Calculated properties

compound & space group & case & method & result \\
\hline
OsAl & Pm-3m & antisite disorder, long-range order parameter 0.75, where 1 is ordered and 0 random & PBEsol & d$_{min}$(Al–Al) 2.53 Å; smallest separation between any aluminum atom and its nearest osmium neighbour 2.46 Å; d$_{min}$(Os–Os) 2.49 Å \\
RuAl (ruthenium aluminide) & Pm$\bar{3}$m & randomly distributed substitutional Ru on Al sites, Al-site fraction 6%, overall site fraction 2.8/100 & PBEsol & d$_{min}$(Al–Al) 2.90 Å; smallest separation between any aluminum atom and its nearest ruthenium neighbour 2.52 Å; d$_{min}$(Ru–Ru) 2.47 Å \\